DFT results

perovskite O3VY (001) surface (Pnma, no. 62), 7.8 Å film by PBEsol -> work function 3.14 eV
VWGeSi3 (P4mm), (110) surface, 11.3 Å film by r²SCAN+SOC -> work function 4.20 eV
Ru5Sc4W (110) surface (P4/mmm, no. 123), 4.4 Å film by HISS -> work function 3.92 eV
TiV5 (Cmmm), (100) surface, 10.8 Å film by r²SCAN -> work function 4.79 eV